{"formula": "AgCuCdSiS4", "sg": "I-4", "case": "Au substituting for Cd, 1 in 4", "xc": "HSE06", "remark": "doubtful: it includes the strain energy of another functional's geometry", "substitution energy [eV]": 2.29}
{"formula": "NiPd3Se8", "sg": "C2/m", "case": "selenium-site sulfur (S_Se) (site 2 of 3), 1 of 24 replaced", "xc": "r2SCAN+rVV10", "substitution energy [eV]": 0.01}
{"formula": "Ge4Si7Sn", "sg": "Cm", "case": "germanium-site indium (In_Ge) (site 3 of 4), 1 of 12 replaced", "xc": "PET-OMat-S (machine-learned potential)", "substitution energy [eV]": 0.95}
{"formula": "BaO6Sc2Sr2", "sg": "I4/mmm", "case": "strontium-site magnesium (Mg_Sr), 1 of 6 replaced", "xc": "PET-OMat-S+D3(BJ) (machine-learned potential)", "remark": "doubtful: the cell's symmetry or starting geometry may have kept it from a lower structure", "substitution energy [eV]": 2.06}
{"formula": "AcCsS2", "sg": "R-3m", "case": "sulfur-site chlorine (Cl_S), 1 of 14 replaced", "xc": "r2SCAN+D3(BJ)", "remark": "doubtful", "substitution energy [eV]": 0.47}
{"formula": "orthorhombic lanthanum scandium oxide", "case": "oxygen-site selenium (Se_O) (4-fold site), 1 of 24 replaced", "xc": "LDA", "remark": "doubtful: it includes the strain energy of another functional's geometry", "substitution energy [eV]": 5.62}
{"formula": "Nb3Ni5Sb5", "sg": "P1", "case": "niobium-site manganese (Mn_Nb) (site 1 of 2), 1 of 6 replaced", "xc": "PET-OMat-S (machine-learned potential)", "substitution energy [eV]": 0.86}
{"formula": "CuMg3Y2", "sg": "R-3m", "case": "copper-site silver (Ag_Cu), 1 of 4 replaced", "xc": "HSE06", "remark": "doubtful: it includes the strain energy of another functional's geometry", "substitution energy [eV]": -0.48}